Calculations on Sr₂MgZrS₅ (Cmc2₁) with r2SCAN meta-GGA yield a spontaneous polarisation of 34.0 μC/cm², a switching barrier upper bound of 32.8 meV/atom, a polar well depth upper bound of 31.7 meV/atom, an ideal switching field upper bound of 30.7 MV/cm and a non-polar reference's energy above the crystal of 31.7 meV/atom.

With r2SCAN+rVV10 and PBEsol+U, we obtain for MnSb₂N₄H₈S₄ (C2/c) a highest polar longitudinal frequency of 3427 cm-1.

With r2SCAN+SOC, we obtain for free holes in SrMgH₄ (Cmc2₁) a Seebeck coefficient at 900 K (doping 1e+18 per cm³) of 658 μV/K, a Seebeck coefficient at 900 K (doping 1e+19 per cm³) of 461 μV/K, a Seebeck coefficient at 900 K (doping 1e+20 per cm³) of 272 μV/K and a Seebeck coefficient at 900 K (doping 1e+21 per cm³) of 124 μV/K.

With r2SCAN+SOC, we obtain for free holes in Al₃BN₄ (Cm) a Seebeck coefficient at 900 K (doping 1e+18 per cm³) of 813 μV/K, a Seebeck coefficient at 900 K (doping 1e+19 per cm³) of 615 μV/K, a Seebeck coefficient at 900 K (doping 1e+20 per cm³) of 418 μV/K and a Seebeck coefficient at 900 K (doping 1e+21 per cm³) of 234 μV/K.

Calculations on holes in AgTaWO6 (R3) with HSE06+SOC yield a Seebeck coefficient at 900 K (doping 1e+18 per cm³) of 835 μV/K, a Seebeck coefficient at 900 K (doping 1e+19 per cm³) of 637 μV/K, a Seebeck coefficient at 900 K (doping 1e+20 per cm³) of 438 μV/K and a Seebeck coefficient at 900 K (doping 1e+21 per cm³) of 239 μV/K.

Calculations on electron transport in SrAs₃ (C2/m) with r2SCAN+SOC (remark: The undoped crystal's own electrons and holes change the coefficient by 10 μV/K or more up to 10²⁰ per cm³ at 300 K, up to 10²⁰ at 600 K and up to 10²⁰ at 900 K, and the second set's often at heavier doping and lower temperature too. Those values, of which some even have their sign reversed, hang on the overlap, and on giving electrons and holes the same relaxation time. r2SCAN can close a real gap) yield a Seebeck coefficient at 900 K (doping 1e+18 per cm³) of -8 μV/K, a Seebeck coefficient at 900 K (doping 1e+19 per cm³) of -10 μV/K, a Seebeck coefficient at 900 K (doping 1e+20 per cm³) of -34 μV/K and a Seebeck coefficient at 900 K (doping 1e+21 per cm³) of -92 μV/K.

Calculations on AlSbSe₃ (Cmc2₁) with r2SCAN+rVV10 and r2SCAN yield a strongest infrared line of 407 cm-1, a strongest infrared line's intensity of 520 km/mol, a total infrared intensity of 1895 km/mol and a highest polar longitudinal frequency of 438 cm-1.

Calculations on electron transport in hexagonal ZrO with r2SCAN+SOC (remark: The undoped crystal's own electrons and holes change the coefficient by 10 μV/K or more up to 10²⁰ per cm³ at 300 K, up to 10²⁰ at 600 K and up to 10²⁰ at 900 K, and the second set's often at heavier doping and lower temperature too. Those values, of which some even have their sign reversed, hang on the overlap, and on giving electrons and holes the same relaxation time. r2SCAN can close a real gap. HSE06 gives these bands no gap) yield a highest power factor over relaxation time (300 K) of 8.7 ×10¹⁰ W/(m K² s), a highest power factor over relaxation time (600 K) of 19 ×10¹⁰ W/(m K² s) and a highest power factor over relaxation time (900 K) of 26 ×10¹⁰ W/(m K² s).

Calculations on electron transport in Ho₂O₂(SO₄) (C2/c) with HSE06 hybrid DFT yield a Seebeck coefficient at 300 K (doping 1e+18 per cm³) of -508 μV/K, a Seebeck coefficient at 300 K (doping 1e+19 per cm³) of -312 μV/K, a Seebeck coefficient at 300 K (doping 1e+20 per cm³) of -136 μV/K and a Seebeck coefficient at 300 K (doping 1e+21 per cm³) of -36 μV/K.

With HSE06 hybrid DFT, we obtain for AlAs (P4₂/mnm) an electronic permittivity of 7.81, a refractive index of 2.79, a birefringence of 0.051, a reflectance below the gap of 0.224 and an electronic polarisability of 7.94 Å³ per formula unit. As measured, AlAs (sphalerite, F-43m) has an electronic permittivity of 8.16 (extrapolated to high frequency). As measured, AlAs (zincblende, F-43m) has a refractive index of 3.178 (300 K).

With r2SCAN+SOC, we obtain for TiS₂ (P6₃mc) (remark: The undoped crystal's own electrons and holes change the coefficient by 10 μV/K or more up to 10¹⁸ per cm³ at 300 K, up to 10²⁰ at 600 K and up to 10²⁰ at 900 K, and the second set's often at heavier doping and lower temperature too. Those values hang on the gap, and on giving electrons and holes the same relaxation time. r2SCAN usually makes a gap too narrow. HSE06 gives these bands a gap of 0.68 eV) a undoped conductivity over relaxation time (300 K) of 0.13 ×10¹⁸ per Ω m s, a undoped conductivity over relaxation time (600 K) of 2.4 ×10¹⁸ per Ω m s and a undoped conductivity over relaxation time (900 K) of 8.0 ×10¹⁸ per Ω m s.

With r2SCAN meta-GGA, we obtain for Ba₂Mg(BO₃)₂ (R3̄m) a vibrational free energy (50 K) of 85 meV/atom, a vibrational free energy (100 K) of 83 meV/atom, a vibrational free energy (200 K) of 73 meV/atom, a vibrational free energy (298 K) of 57 meV/atom, a vibrational free energy (600 K) of -27 meV/atom and a vibrational free energy (1000 K) of -190 meV/atom.

With r2SCAN+U, we obtain for InCrO₄ (Cmcm) a highest phonon frequency of 949 cm-1, a highest longitudinal phonon frequency at gamma of 947 cm-1, a mean phonon frequency of 382 cm-1, a Debye temperature of the mean phonon frequency of 733 K, a widest phonon gap of 145 cm-1 and a zero point energy of 71.1 meV/atom.

Calculations on Li₁₀Zn₄O₉ (P4₂/nmc) (at 300 kelvin) with r2SCAN meta-GGA yield a frequency below which heat is carried in 100 nm grains (50%) of 78 cm-1 and a frequency below which heat is carried in 100 nm grains (90%) of 273 cm-1.

With r2SCAN meta-GGA, we obtain for elpasolite K₂NaScF₆ a theoretical band gap of 7.9 eV.

Calculations on CaPtSn (Pnma) with r2SCAN meta-GGA yield a mean phonon frequency (Ca) of 166 cm-1, a mean phonon frequency (Pt) of 87 cm-1 and a mean phonon frequency (Sn) of 129 cm-1.